1. Sc on the Al site at the 180° domain boundary on the (21-30) plane in wurtzite AlN, an IDB* with a kink every 2½ cells, whose step moves those kinks, charge 0, one defect per 123 Å² of wall: LDA on r2SCAN+rVV10 geometries (remark: not checked against measurements) domain-wall binding energy of the defect (positive = bound) 0.096 eV, energy difference between the two domains (absolute value) 0.000 eV
2. hydrogen ion (H⁺, O–H bonded) at a wurtzite ZnO 180° DW (wall plane (21-30)), an IDB* with a kink every 2½ cells, whose step moves those kinks, charge +1, one defect per 89 Å² of wall: PBEsol on r2SCAN+rVV10 geometries (remark: not checked against measurements; the defect partly reverses its neighbours; uncorrected for its images' field, which can attract the wall) domain-wall binding energy of the defect (positive = bound) 0.349 eV, energy difference between the two domains (absolute value) 0.000 eV